{"compound": "ZrAs2O7", "space_group": "P21/c, monoclinic", "method": "r2SCAN meta-GGA", "4d orbital population per Zr atom (occupied states)": 1.7, "occupied Zr 4d band center relative to the valence band maximum [eV]": -3.08, "4s orbital population per As atom (occupied states)": 0.5, "occupied As 4s band center relative to the valence band maximum [eV]": -8.38, "4p orbital population per As atom (occupied states)": 1.1, "occupied As 4p band center relative to the valence band maximum [eV]": -4.49}
{"compound": "PbV(PO4)2", "space_group": "C2/m, monoclinic", "method": "r2SCAN+U", "3p orbital population per P atom (occupied states)": 1.0, "occupied P 3p band center relative to the valence band maximum [eV]": -5.77, "2p orbital population per O atom (occupied states)": 5.0, "occupied O 2p band center relative to the valence band maximum [eV]": -3.57}